Calculated properties

1. monoclinic HfO2 [P21/c], Si on Hf's site, net spin 0 μB at charge 0 and 1 μB at charge -1, in a metastable form at charge 0: hybrid DFT (HSE06) mass-weighted displacement ΔQ between the charge states (0/-1) 6.41 amu^½ Å, largest displacement of an atom between the charge states (0/-1) 0.71 Å
2. amorphous In-Ga-Zn oxide (In:Ga:Zn = 1:3:2), In atom (bonded to 5 O at 2.08 to 2.16 Å), defect-free, quenched sample 4: HSE06 on r2SCAN geometries (remark: such values missed their lab check, which had only other elements; a learned potential made the glass) quadrupole coupling C_Q of ¹¹⁵In 162 MHz
3. m-zirconia, complex formed by N replacing O and an O monovacancy, at the lowest point of the migration energy curve: DFT (r2SCAN) (remark: a rival form or path lies close; not checked against measurements) relaxation volume (charge -1, Fermi level at the valence band top) 1.9 Å³, relaxation volume (charge -1, Fermi level at the conduction band bottom) 1.8 Å³
4. α-cristobalite SiO2(101) surface with 4.9 single silanol groups per nm², N atom (in C6H14NSi; bonded to 2 C and Si; accepting an H bond from O) of the adsorbed product of the step O-H* + SiMe3(NC4H8) → O-SiMe2(NC4H8)* + CH4, areal coverage of 0.61 per square nanometer: PBEsol ΔSCF on r2SCAN+rVV10 geometries (remark: its lab check passed, but had no case like this; the product may have lower forms) core-level N 1s binding energy (from the vacuum level of the adsorbate-free surface, calibrated to one measured line) 404.43 eV
5. the gas-phase ligand exchange AlH(CH3)2 + SiH2Cl2 → Al(CH3)2Cl + SiH3Cl: CCSD(T)//ωB97X-D3(BJ) (remark: not checked against measurements) activation enthalpy at 298 K (from separated reactants, singlet path) -3.9 kJ/mol
6. InGaZnO4 in a low-density amorphous state at 5.53 g/cm³, In atom (bonded to 4 O; to 5 O without the defect; 2.88 Å from the defect) at an O vacancy (charge 0; the missing O was bonded to 3 In and 1 Zn; nearest metals In at 1.7 Å, Zn at 2.0 Å, In at 2.5 Å, In at 2.9 Å and In at 2.9 Å): DFT (r2SCAN) (remark: such values missed their lab check, which had only other elements; a learned potential made the glass; the sign means little, as η is near 1) quadrupole coupling C_Q of ¹¹⁵In -219 MHz, field-gradient asymmetry η 0.98
7. the gas-phase dissociation Si(OMe)3(OCH2CF3) → Si(OMe)2(OCH2CF3) + OCH3: ωB97M-V//ωB97X-D3(BJ) (remark: not checked against measurements) bond dissociation energy at 0 K 5.37 eV
8. (O2)_i in a-InZnO (In:Zn = 2:1), at a site beside a void where it rests at charge 0 as a triplet O2 molecule, with O bonded to Zn at 2.33 Å, and O bonded to Zn at 2.35 Å: DD-PBE0 (remark: a learned potential made the glass; not checked against measurements, and a related check on crystals missed; one site in one model; includes a lasting rearrangement of the glass) transition level below conduction band (0/-2) 1.00 eV, transition level below conduction band (0/-1) 1.15 eV, transition level below conduction band (-1/-2) 0.86 eV
9. decomposition of adsorbed SiHOCH(CH2N(CH3)2)(CH3) to adsorbed SiOCH(CH2N(CH3)2)(CH3) and an adsorbed hydrogen atom on the silicon-terminated (111) surface of NiSi2: harmonic transition-state theory on RPBE//rev-vdW-DF2 log10 of the forward rate constant in s⁻¹ (200 °C) 11.1, log10 of the forward rate constant in s⁻¹ (300 °C) 11.5, log10 of the forward rate constant in s⁻¹ (400 °C) 11.7, log10 of the backward rate constant in s⁻¹ (300 °C, per site at unit coverages) 11.0
10. gas-phase protolysis Ru(C2H5)Cp(CO)2 + HCl → RuCpCl(CO)2 + C2H6: transition-state theory with Eckart tunneling on ωB97M-V//ωB97X-D3(BJ) (remark: this method missed its lab check on rates; one step's saddle wasn't found in DFT) log10 of the reaction probability per collision (100 °C, high-pressure limit) -14.9, log10 of the reaction probability per collision (200 °C, high-pressure limit) -12.7, log10 of the reaction probability per collision (300 °C, high-pressure limit) -11.2, log10 of the reaction probability per collision (400 °C, high-pressure limit) -10.1
11. gas-phase dissociative electron attachment e⁻ + GeCl2(NMe2)2 → GeCl(NMe2)2 + Cl⁻: ωB97M-V//ωB97X-D3(BJ) (remark: not checked against measurements) thermochemical threshold energy at 0 K 0.50 eV
12. W5Si3 (pentatungsten trisilicide) [I4/mcm, No. 140], Si–vacancy pair on the W sublattice: DFT-PBEsol (remark: not checked against measurements) binding energy (positive if they attract) (W vacancy and Si on W's site) -0.48 eV